[RPBE//r²SCAN+rVV10] OH-bearing a-InGaZnO4 + 5.2 HF(ads)/nm² in a rearranged geometry, removal of one surface atom as InF3(g), 1.16 nm² supercell (remark: not checked against measurements; a rebuilt layer, which a real surface needn't reach; an upper bound; one patch of a glass that a learned potential made): lowest-energy removal cost among the sites examined, any ligands taken off the surface = 2.34 eV
[ωB97M-V//ωB97X-D3(BJ)] gas-phase dissociation MoCpBr2⁻ → MoBr2⁻ + Cp (remark: not checked against measurements): E_diss at 0 K = 3.16 eV
[transition-state theory on rev-vdW-DF2//r²SCAN+rVV10 (no better than guessing on published processes)] clean TiC(100) vs. a-SiO2 with 4.1 OH/nm², initial uptake of MoCl5 after the inhibitor (dimethylamino)trimethylsilane (100 Pa; a layer with a one-molecule gap in each cell wherever it stays), at 10 Pa precursor (remark: this method missed its lab check on sticking probabilities; first steps on ideal surfaces, not a film's selectivity; one patch of a glass that a learned potential made; the slab has a lower form; this approach missed its lab check on selectivity): log10 of the uptake rate on TiC(100) over that on SiO2 at 250 °C = 8.4
[r²SCAN+rVV10] unsupported (211) nanosheet comprising 5 cationic layers of antipolar Pbca-ZrO2, hkl for a 10.1 × 5.3 × 5.1 Å cell, ε_biax = +1.5%, bare (remark: not checked against measurements): average Bader charge per cation in cation layer 1 from each surface, both sides averaged = 2.65 e, average Bader charge per cation in cation layer 2 from each surface, both sides averaged = 2.68 e, average Bader charge per cation in cation layer 3 from each surface, both sides averaged = 2.68 e
[a collision-limit estimate on PBE0-D3(BJ)] the gas-phase reaction HfCl3(OtBu) → HfCl2(OtBu) + Cl (remark: not checked against measurements): log10(k∞,max/s⁻¹) at 200 °C = -38.4, log10(k∞,max/s⁻¹) at 300 °C = -28.6, log10(k∞,max/s⁻¹) at 400 °C = -21.8
[rev-vdW-DF2//r²SCAN+rVV10] methylated amorphous SiO2 with 2.8 × 10¹⁴ Si-CH3/cm² and 1.4 × 10¹⁴ OH/cm² (SiOCH model), reaction O-H* + Si(OH)(OtBu)3 → O-Si(OtBu)3* + H2O (Si(OH)(OtBu)3 = tris(tert-butoxy)(hydroxy)silane), surface cell area 1.45 nm² (remark: r2SCAN+rVV10 missed its lab check on barriers; one patch of a glass that a learned potential made; the slab may have a lower form): Ea from the adsorbed state = 1.61 eV, transition-state level, with the zero of energy at the separated reactants = 0.62 eV
[rev-vdW-DF2] the reaction Ru(dmbd)(CO)3(g) + 6 HCOOH(g) → Ru(s) + 15 CO(g) + 11 H2(g), dmbd: 2,3-dimethylbutadiene (remark: this method missed its lab check, putting depositions too far uphill): ΔE_elec of reaction = 18.27 eV, ΔG_rxn (200 °C, each gas at 1 bar) = 2.79 eV, ΔG_rxn (300 °C, each gas at 1 bar) = 0.19 eV, ΔG_rxn (400 °C, each gas at 1 bar) = -2.43 eV
[ωB97M-V//ωB97X-D3(BJ)] gaseous TaH2Cl, name: chlorodihydridotantalum: ΔE for cation relaxation from the neutral equilibrium structure = -0.37 eV
[r2SCAN] coincidence interface of Al3Sc(111) with Si-terminated 3C-SiC(111), lattices matched 4:13 by surface cells, in-plane rotation 13.9°, SiC lattice strained to fit by 4.1% and 4.1% (remark: an idealized interface; the partner is strained, as a thick film wouldn't be): r_min(Al–C) across the interface = 3.12 angstrom, r_min(Al–Si) across the interface = 2.53 angstrom, r_min(Sc–C) across the interface = 3.06 angstrom, r_min(Sc–Si) across the interface = 2.69 angstrom
[ωB97M-V/SMD//B3LYP-D4] the aqueous cleavage of the Si-Si bond of Si(SiH3)2(OH)-SiH3 (a cluster model of silicon) by water (helped by ethylenediamine), 3 further explicit waters, etchant at 1 mol/L, associative path (remark: this method missed its lab check): gas-phase electronic energy term in the Gibbs free energy barrier ΔG‡ at 25 °C = 51.9 kJ mol⁻¹, contribution of implicit solvation to the free energy of activation at 25 °C = -66.6 kJ mol⁻¹, zero-point correction to the Gibbs free energy barrier at 25 °C = 2.9 kJ mol⁻¹, thermal enthalpy correction to ΔG‡ (excluding ZPE) at 25 °C = -1.4 kJ mol⁻¹, −TΔS contribution to ΔG‡ at 25 °C = 57.8 kJ mol⁻¹
[RPBE ΔSCF on r²SCAN+rVV10 geometries] pristine molybdenum (110) substrate, C atom (in C2H6N; bonded to 3 H and N; one of 2 alike) of the adsorbed product of the step SiMe3* → SiMe2* + Me* (earlier: SiMe3(NMe2) dissociates at its bond to NMe2), coverage 0.89 × 10¹⁴ cm⁻² (remark: not checked against measurements; the product may have lower forms): C 1s core-electron binding energy shift (ΔCEBE) from C with 3 H and one N as bonded neighbours in an isolated DMATMS molecule, adsorbate-free work function added = -1.27 eV
[r²SCAN+rVV10] RuCp2 adsorbed on Ir(111), with a quarter layer of O in fcc hollows (2×2), non-dissociative adsorption, θ = 0.98 nm⁻² (remark: partly dissociated, with a bond stretched by over 18%): shortest adsorbate–surface C–Ir distance = 2.10 angstrom, largest Δd(C-H) on adsorption = 0.208 angstrom, maximum adsorption-induced C–C bond length change = 0.044 angstrom, largest Δd(Ru-C) on adsorption = 0.038 angstrom
[r²SCAN + a Boltzmann size-effect model] Y2Rh3Ge (R-3m), (0001) top surface, current in that plane and perpendicular to [11-20], single crystal with fully diffuse surfaces (remark: not checked against measurements; its bulk resistivity comes from a calculation that missed its lab check): resistivity of a 5 nm wide square wire at 295 K = 81.2 μΩ cm, resistivity of a 10 nm wide square wire at 295 K = 60.2 μΩ cm, resistivity of a 20 nm wide square wire at 295 K = 49.5 μΩ cm
[r²SCAN+rVV10] hydrogenated amorphous SiCN with 39 atomic percent hydrogen (simulated as Si36N22C28H54), reaction Si-C + H2S → Si-SH + H-C of one molecule with one Si-C bond, at one 1.89 Å bond picked for a low transition state and for a low product, with the attacked Si bonded to 1 H, 1 N and 2 C, and the leaving C to 1 H and 3 Si at angles of 90°, 110° and 146° to the bond (remark: barely checked against measurements; the glass is a bond-switching model; probably about 0.2 eV too low, to judge by coupled cluster on molecules): transition-state energy relative to the gas-phase molecule and pristine glass = 1.20 eV, activation energy Ea from the lowest-energy pre-reaction state at the bond = 1.66 eV
[scalar-relativistic r²SCAN] an isolated pair of neutral Fe and Nb atoms, lowest electronic state found: energy separation of the two lowest-lying electronic configurations found at an internuclear distance of 1.8 Å = 0.20 eV
[r²SCAN+rVV10] unsupported 8-cation-layer (111) slab cleaved from ferroelectric o-HfO2 (Pca21), bulk P along [001], H2O surface density of 4 per 45 Å² on each of the two faces (remark: not checked against measurements): average Bader charge on the cations of cation plane 7, counting from the surface with positive polarization charge = 2.67 e, average Bader charge on the cations of cation plane 8, counting from the surface with positive polarization charge = 2.67 e